First-principles data

At the HSE level, hafnium on the silicon site paired with the sodium interstitial in alpha-quartz silica (charge 0, spin 1/2, about C1 symmetry, nucleus: Na with 6 O at 2.12 to 2.47 Å, part of the defect, 3.2 Å from the atom with the most spin) (remark: this charge is never the stable one) shows a ²³Na nuclear quadrupole coupling constant of -5.47 MHz, an electric field gradient asymmetry parameter of 0.72, a ∫(ρ↑ − ρ↓) dV over the atom's Voronoi cell of 0.006 electrons and a spin-up minus spin-down s occupation in the atom's PAW sphere of 0.002 electrons.